compound & symmetry & method & compression modulus [GPa] \\
\hline
Al$_6$Cu$_2$Co$_2$RhPdHf$_6$ & P$\bar{6}$, no. 174 & MACE-MPA-0 (machine-learned potential) & 146 \\
VNbB & I4/mmm, no. 139 & PET-OMat-S (machine-learned potential) & 229 \\
IrTaTi$_2$ & P4/mmm, no. 123 & PBEsol & 195 \\
LiCsTeBr$_6$ & P312, no. 149 & SevenNet-l3i5+D3(BJ) (machine-learned potential) & 11 \\
Al$_2$Nb$_3$ & P4/mbm, no. 127 & PET-MAD-S 1.6 (machine-learned potential) & 146 \\
Pt$_2$HfMgSr & I$\bar{4}$m2, no. 119 & PBEsol & 93 \\
ordered HgSe$_{0.125}$Te$_{0.875}$ & P$\bar{4}$2m, no. 111 & PET-MAD-S 1.6+D3(BJ) (machine-learned potential) & 42 \\
ordered GaTe$_{0.125}$Se$_{0.375}$S$_{0.5}$ & Cm, no. 8 & rVV10 & 31 \\
Zr$_2$Hf$_3$C$_2$N$_3$ & I4mm, no. 107 & PBEsol & 265 \\
HfPtNiZn & F-43m & HSE06 & 173 \\
LaCaSrBaTe$_4$ & P2/m, no. 10 & HSE12s & 40 \\
NiPtCo$_2$Fe$_2$ & P$\bar{3}$m1, no. 164 & PBEsol & 230 \\
ordered LaPd$_2$Zn$_{1.5}$Hg$_{0.5}$ & C222, no. 21 & PBEsol & 97 \\
AgSeF5 & Cc & PBEsol & 8 \\
AgScSrSSe$_2$ & Cmcm, no. 63 & PET-OMat-S (machine-learned potential) & 51 \\
NbZrCo$_4$Ge$_4$ & Cmmm, no. 65 & r2SCAN & 185 \\